{"formula": "Cd2HgZnTe4", "sg": "Amm2", "xc": "PET-OMAD-S+D3(BJ) (machine-learned potential)", "volume [Å^3/atom]": 31.5}
{"formula": "Sc3PtGa5", "sg": "P-62m", "case": "(10-10) surface, 5.7 Å film", "xc": "GGA-PBEsol", "electronic DOS in a window of about ±0.2 eV centered on the Fermi energy [states/eV per atom]": 1.038}
{"formula": "Mg2CdZn2Se5", "sg": "Imm2", "case": "(100) facet, thickness t = 4.1 Å", "xc": "r2SCAN meta-GGA", "E_vac − E_CBM [eV]": 3.22}
{"formula": "CaHfN2", "sg": "R-3m", "xc": "GGA-PBEsol", "volume [Å^3/atom]": 12.7}
{"formula": "Ag10In3SnSb2", "sg": "Pm", "case": "neutral In vacancy (next to 12 Ag), 32-atom cell, from the pure elements", "xc": "HSE06 hybrid DFT", "remark": "doubtful: it includes the strain energy of another functional's geometry", "energy of formation [eV]": 0.45}
{"formula": "Cd5ZnSe6", "sg": "P31m", "case": "(10-10) surface, 19.1 Å film", "xc": "HSE06 hybrid DFT", "calculated band gap [eV]": 2.02}
{"formula": "chalcopyrite AgAlTe2", "case": "Pb atom occupying an Ag lattice site (Pb_Ag), substituted fraction x = 1/8", "xc": "HSE06 hybrid DFT", "calculated widest band gap in the vicinity of the Fermi level [eV]": 1.425, "calculated E_gap (HOMO-LUMO) [eV]": 0.000, "observed": "undoped AgAlTe2 (chalcopyrite, I-42d): band gap = 2.2 eV"}
{"formula": "Au3SnP7", "sg": "P21/m", "case": "Sb atom occupying a Sn lattice site (Sb_Sn), substituted fraction x = 1/4", "xc": "r2SCAN meta-GGA", "lattice parameter along the a axis [Å]": 6.337, "lattice parameter b [Å]": 11.07, "lattice constant c [Å]": 6.466, "average distance from the impurity site to the 6 nearest atoms [Å]": 2.761, "relative variation of the volume per atom [%]": 0.464}
{"formula": "Cd2Hg2STe3", "sg": "Pmm2", "case": "neutral interstitial H (H_i), 32-atom simulation cell", "xc": "HSE06 hybrid DFT", "calculated widest band gap in the vicinity of the Fermi level [eV]": 0.601, "calculated E_gap (HOMO-LUMO) [eV]": 0.000}
{"formula": "LaY2ScP4", "sg": "P2/m", "case": "Sn atom occupying a P lattice site (Sn_P) (next to 1 La, 2 Sc and 3 Y), substituted fraction x = 1/16", "xc": "r2SCAN meta-GGA", "electronic DOS in a window of about ±0.4 eV centered on the Fermi energy [states/eV per atom]": 0.213}
{"formula": "Ir3InAl2", "sg": "P4/mmm", "xc": "HISS", "electronic DOS in a window of about ±0.4 eV centered on the Fermi energy [states/eV per atom]": 0.184}
{"formula": "CaAl2O4", "sg": "P21/m", "case": "Hf substituting for Al (site 2 of 2), 1 in 8", "xc": "r²SCAN+D3(BJ)-ATM", "total spin magnetic moment of the cell [μ_B]": 1, "largest atomic spin magnetic moment [μ_B]": 0.117}
{"formula": "TaW3S7Te", "sg": "P3m1", "case": "Se substituting for S (site 3 of 7), 1 in 28", "xc": "TASK", "electronic DOS in a window of about ±0.4 eV centered on the Fermi energy [states/eV per atom]": 0.191}
{"formula": "B1 CdSe", "case": "Hf atom occupying a Cd lattice site (Hf_Cd), Hf doping level: 3.7%", "xc": "r2SCAN meta-GGA", "lattice parameter along the a axis [Å]": 5.695, "average distance from the impurity site to the 6 nearest atoms [Å]": 2.711, "relative variation of the volume per atom [%]": 0.488}
{"formula": "FrAuSe", "sg": "Cmcm", "case": "(100) facet, thickness t = 3.6 Å", "xc": "HSE06 hybrid DFT", "IP [eV]": 4.24}
{"formula": "MoPt2", "sg": "Immm", "case": "(001) surface, 16.5 Å film", "xc": "DFT-LDA", "work function Φ [eV]": 5.43}
{"formula": "Ni2In2Bi", "sg": "P3m1", "case": "Si substituting for Bi, 1 in 6", "xc": "HSE06 hybrid DFT", "remark": "doubtful: it includes the strain energy of another functional's geometry", "energy of substitution [eV]": -0.55}
{"formula": "FeGeOS", "sg": "P212121", "case": "(010) surface, 3.6 Å film", "xc": "r2SCAN meta-GGA", "net magnetization [μ_B/atom]": 0.57}
{"formula": "modified spinel Mg2SiO4", "case": "As atom occupying a Si lattice site (As_Si), substituted fraction x = 1/4", "xc": "sX-LDA", "remark": "doubtful", "calculated widest band gap in the vicinity of the Fermi level [eV]": 2.119, "observed": "undoped Mg2SiO4 (forsterite, Pnma): band gap = 8.7 eV (300 K, normal-incidence specular reflectance)"}
{"formula": "FeCoNi3", "sg": "I4mm", "case": "(100) facet, thickness t = 3.7 Å", "xc": "EAM (force field)", "surface energy σ [J m⁻²]": 2.06}
{"formula": "AlSb", "sg": "Cm", "case": "(010) facet, thickness t = 6.4 Å", "xc": "HSE06 hybrid DFT", "calculated band gap [eV]": 0.00, "observed": "bulk AlSb (sphalerite, F-43m): band gap = 1.58 eV (300 K, indirect)"}
{"formula": "BaSrPt", "sg": "P3m1", "xc": "rev-vdW-DF2", "remark": "doubtful: it includes the strain energy of another functional's geometry", "formation energy from the elements [eV per atom]": -0.61}
{"formula": "RhBi2", "sg": "P21/c", "case": "(001) facet, thickness t = 12.3 Å", "xc": "mBEEF", "electronic DOS in a window of about ±0.2 eV centered on the Fermi energy [states/eV per atom]": 0.496}
{"formula": "Na2PdS2", "sg": "Cmc21", "xc": "r²SCAN+rVV10", "calculated widest band gap in the vicinity of the Fermi level [eV]": 1.178, "calculated E_gap (HOMO-LUMO) [eV]": 1.178}